Simulation summary

RbSb (#65) by r2SCAN+rVV10 => density 4.28 g/cm³, cohesive energy 2.25 eV/atom, states at Fermi level 0.027 per eV per atom [experiment: RbSb (P212121): density 4.08 g/cm³ (X-ray)]
SnS8 (#82) by DFT-PBE => density 1.93 g/cm³, energy above competing phases 67 meV/atom, cohesive energy 3.13 eV/atom
TlInS2-III (P63/mmc) by DFT-PBE => density 6.41 g/cm³, energy above competing phases 17 meV/atom, cohesive energy 3.14 eV/atom
beta-manganese pyrovanadate by DFT (r2SCAN) => density 3.94 g/cm³, energy above competing phases -14 meV/atom, cohesive energy 5.67 eV/atom [experiment: density 3.79 g/cm³ (thortveitite type, pycnometry)]
Mg2Zr5O12 (#1) by DFT-PBE => density 5.16 g/cm³, energy above competing phases 23 meV/atom, cohesive energy 7.00 eV/atom
HgBrCl (#36) by r2SCAN+rVV10 => density 5.93 g/cm³, energy above competing phases 6 meV/atom, cohesive energy 1.87 eV/atom [experiment: HgBrCl (phase not stated): density 5.72 g/cm³]
lead metasilicate (#33) by DFT-PBE => density 5.58 g/cm³, cohesive energy 5.53 eV/atom [experiment: PbSiO3 (phase not stated): density 6.5 g/cm³]
LiZrIrPb (#216) by DFT (r2SCAN) => density 11.79 g/cm³, energy above competing phases 42 meV/atom, cohesive energy 4.91 eV/atom
Ti6O11 (#12) by r2SCAN+U => density 3.75 g/cm³, states at Fermi level 0.091 per eV per atom
half-Heusler NbRuSb (F-43m) by DFT (r2SCAN) => density 8.96 g/cm³, energy above competing phases -218 meV/atom, cohesive energy 5.62 eV/atom
HgPtSe3 (#148) by r2SCAN+rVV10 => density 9.14 g/cm³, energy above competing phases 56 meV/atom, cohesive energy 3.31 eV/atom
BaMnPb (#129) by DFT (r2SCAN) => density 6.85 g/cm³, cohesive energy 3.15 eV/atom, states at Fermi level 0.066 per eV per atom
Cs2HgCdF6 (#225) by r2SCAN+rVV10 => density 6.30 g/cm³, energy above competing phases 1 meV/atom, cohesive energy 3.41 eV/atom
Pt8In2Al (#123) by DFT (r2SCAN) => density 16.90 g/cm³, cohesive energy 5.40 eV/atom, states at Fermi level 0.78 per eV per atom
Li2MnBN4 (#82) by DFT-PBE => density 2.98 g/cm³, energy above competing phases 266 meV/atom, cohesive energy 4.67 eV/atom
U2Os4Ir2B (#139) by DFT (r2SCAN) => density 19.73 g/cm³, energy above competing phases 24 meV/atom, cohesive energy 7.50 eV/atom, states at Fermi level 0.86 per eV per atom
LiNi2AlO6 (#162), spin-unpolarized by DFT (r2SCAN) => density 3.98 g/cm³, cohesive energy 4.83 eV/atom
RaThBr6 (#132) by r2SCAN+rVV10 => density 4.96 g/cm³, energy above competing phases 99 meV/atom, cohesive energy 4.19 eV/atom
LaCu4P3 (#129) by DFT (r2SCAN) => density 6.57 g/cm³, energy above competing phases 3 meV/atom, cohesive energy 4.27 eV/atom, states at Fermi level 0.143 per eV per atom
K3B6O10Br (#160) by DFT (r2SCAN) => density 2.68 g/cm³, energy above competing phases -16 meV/atom, cohesive energy 6.01 eV/atom
Cs2FeO(PO4) (Ama2) by r2SCAN+U => density 4.03 g/cm³
osarsite (OsAsS) (#14) by DFT (r2SCAN) => density 9.91 g/cm³, energy above competing phases 85 meV/atom, cohesive energy 5.00 eV/atom [experiment: density 10.07 g/cm³ (arsenopyrite type, 298 K, X-ray density)]
CaNi2CoO6 (#12) by DFT (r2SCAN) => density 4.64 g/cm³, energy above competing phases -20 meV/atom, cohesive energy 4.92 eV/atom
V2CrH6 (Immm) by DFT (r2SCAN) => density 4.46 g/cm³, energy above competing phases -6 meV/atom, cohesive energy 3.19 eV/atom, states at Fermi level 0.23 per eV per atom